Simulation summary

Within DFT-HSE06, the point defect Br(P) in wurtzite BP (4.17% Br substitution) is found to have a total spin magnetic moment of the cell of 0.000 Bohr magnetons and a maximum local spin moment of 0.000 Bohr magnetons.
The (100) facet of Al₆P₅Sb (No. 5) (t_film = 17.7 Å) was studied in BEEF-vdW, where its ionization potential (IP) equals 5.57 eV.
The point defect Ti(Sc) in ScPdNiGa (No. 216) (sublattice concentration 1/8) was studied in DFT-HSE06, where its substitution energy E_sub equals 0.51 eV.
Within DFT-HSE06, Fe₆CoGe (No. 12) is found to have a total magnetic moment per atom of 2.38 μB/atom.
Nb2V2N5 (Cm) was studied in SCAN, where its density of states within about 0.4 eV of the Fermi energy equals 0.403 states/eV per atom.
VSn (No. 191) was studied in r²SCAN+SOC (remark: doubtful: it includes the strain energy of another functional's geometry), where its ΔHf equals -0.07 eV atom⁻¹.
Within DFT-r2SCAN, the point defect In(Ga) (site 2 of 3) in Ca₂Zn₃Ga₄Si (No. 21) (sublattice concentration 1/12) is found to have a lattice constant a of 5.860 angstrom, a lattice constant b of 5.855 angstrom, a lattice parameter c of 11.03 angstrom, a mean distance between the dopant and its 4 nearest neighbours of 2.680 angstrom and a volume change per atom of 1.664 %.
A neutral P vacancy in LaZnPS (R-3m) (32-atom cell, from the pure elements) was studied in DFT-HSE06 (remark: doubtful: it includes the strain energy of another functional's geometry), where its formation energy E_f equals 3.04 eV.
Within DFT-PBEsol, the point defect As(Te) in Li₈N₂Te (No. 109) (sublattice concentration 1/4) (remark: doubtful: the moment doesn't fit the electron count, so bands are partly filled on this k-mesh) is found to have a total spin magnetic moment of the cell of 0.662 Bohr magnetons and a maximum local spin moment of 0.068 Bohr magnetons.
Within DFT-HSE06, Cu substituting for Ti in tetragonal PbTiO3 (P4mm) (1 in 8) (remark: doubtful: it includes the strain energy of another functional's geometry) is found to have a substitution energy E_sub of 10.74 eV.
HfPt₃Pd₄ (No. 71) was studied in r²SCAN+SOC, where its density of states within about 0.2 eV of the Fermi energy equals 0.805 states/eV per atom.
Mo₂CoNi₂Si₄ (No. 164) was studied in optPBE-vdW (remark: doubtful: it includes the strain energy of another functional's geometry), where its ΔHf equals -0.09 eV atom⁻¹.
Within DFT-r2SCAN, the point defect V(Si)⁰ in IrRhCuSi (No. 216) (32-atom simulation cell) (remark: doubtful: the average over energy may be far from the value at the Fermi level itself, and can even change the other way) is found to have a density of states within about 0.4 eV of the Fermi energy of 0.686 states/eV per atom.
Within PET-OMat-S (machine-learned potential), the (101̄0) facet of CoNiGe (No. 189) (t_film = 11.4 Å) is found to have a surface energy σ of 1.77 J/m2.
The (110) facet of SbAs₂Se₆ (No. 15) (t_film = 15.8 Å) was studied in HSEsol (remark: doubtful), where its density of states within about 0.2 eV of the Fermi energy equals 0.172 states/eV per atom.
The (100) surface of Ti2Bi (I4/mmm) (10.2 Å film) was studied in DFT-HSE06, where its electron work function equals 3.98 eV.
Within DFT-r2SCAN, BaIrPdIn₂ (No. 129) is found to have a density of states within about 0.2 eV of the Fermi energy of 0.525 states/eV per atom.
Within MS-PBEl, RuFeAl2 (Fm-3m) is found to have a total magnetic moment per atom of 0.28 μB/atom.
A neutral Co vacancy (site 6 of 6) in Co3Cu2 (Cm) (30-atom cell) was studied in BEEF-vdW, where its density of states within about 0.4 eV of the Fermi energy equals 1.017 states/eV per atom, its spin polarization near the Fermi level equals -68.51 %, its total spin magnetic moment of the cell equals 27.58 Bohr magnetons and its maximum local spin moment equals 1.679 Bohr magnetons.
Within HLE16, the (010) facet of Sc₃NO₃ (No. 11) (t_film = 6.3 Å) is found to have a conduction band minimum below the vacuum level of 3.42 eV.
Within DFT-r2SCAN, the point defect Teᵢ⁰ in Zr₃TaSe₇Te (No. 8) (36-atom simulation cell) is found to have a density of states within about 0.4 eV of the Fermi energy of 0.263 states/eV per atom.
Within DFT-r2SCAN, the point defect V(Ga)⁰ (site 3 of 4) in Ga₂AlPSb₂ (No. 1) (pure-element reservoirs, 36-atom supercell) is found to have a formation energy E_f of 2.80 eV.
The (101) facet of Sc₂ZrGa₂ (No. 127) (t_film = 12.3 Å) was studied in PET-OMAD-S (machine-learned potential) (remark: doubtful: the cells may differ in a second way, such as a distortion that only some of them made, so their differences needn't come from the stated change), where its surface energy σ equals 1.42 J/m2.
Within DFT-HSE06, Ca4MnCoTa2O12 (P-1) is found to have a total magnetic moment per atom of 0.30 μB/atom.
The (010) facet of La₂CuSi₂ (No. 12) (t_film = 6.3 Å) was studied in DFT-PBEsol, where its electron work function equals 3.37 eV.
A freestanding sheet of VPt₃S₄Se₄ (No. 6) (1-layer) was studied in r²SCAN+D3(BJ), where its total magnetic moment per atom equals 0.08 μB/atom.
Within DFT-r2SCAN, the (110) facet of Ru₄CoAl₅ (No. 123) (t_film = 8.3 Å) is found to have a density of states within about 0.2 eV of the Fermi energy of 0.878 states/eV per atom.
The (11-20) surface of Ca2LaN2 (R-3m) (7.4 Å film) was studied in DFT-r2SCAN, where its surface energy σ equals 0.85 J/m2.
Within DFT-r2SCAN, the (11-20) surface of Rh3NiAl6 (P3m1) (8.2 Å film) (remark: doubtful) is found to have a density of states within about 0.2 eV of the Fermi energy of 0.497 states/eV per atom.
Within WC, the point defect Mg(Zn)⁰ in a sheet of MgZnBi (24-atom simulation cell) (remark: doubtful) is found to have an electron work function of 3.75 eV.
Within DFT-r2SCAN, a thin film exposing the (001) face of Pd₄Ni (around 9 Å thick, {100} surface in the parent cubic setting) is found to have an electron work function of 5.09 eV.
The point defect Al(B) in AlB2-type NbB₂ (No. 191) (6.25% Al substitution) was studied in DFT-HSE06, where its density of states within about 0.4 eV of the Fermi energy equals 0.268 states/eV per atom.